Calculated properties

## SrPd5Ag7 [Imm2]
DFT-r2SCAN results
average Bader volume of Sr: 18.3 Å3
average Bader volume of Pd: 17.9 Å3
average Bader volume of Ag: 18.2 Å3

## tetragonal AuPdZr [I4mm]
DFT-r2SCAN results
average Bader volume of Zr: 13.0 Å3
average Bader volume of Pd: 19.1 Å3
average Bader volume of Au: 21.6 Å3

## orthorhombic CdK2I2Br2 [Ama2]
r²SCAN+rVV10 results
average Bader volume of K: 22.7 Å3
average Bader volume of Cd: 21.0 Å3
average Bader volume of I: 52.6 Å3
average Bader volume of Br: 40.9 Å3

## monoclinic GaCu2TeS2 [Cc]
DFT-r2SCAN results
average Bader volume of Cu: 14.1 Å3
average Bader volume of Ga: 14.6 Å3
average Bader volume of Te: 33.6 Å3
average Bader volume of S: 23.8 Å3